{"compound": "TaN", "space_group": "P-6m2, #187", "system": "Cl interstitial migration, at rest Cl takes a site of N and pushes that atom out, at the highest saddle for diffusion along [001], Cl next to 3 N and 6 Ta", "method": "DFT (r2SCAN)", "minimum Cl-N distance [Å]": 2.10, "minimum Cl-Ta distance [Å]": 2.31, "distance between the Cl atom and the closest N site of the perfect lattice [Å]": 1.67, "Cl jump distance [Å]": 0.91}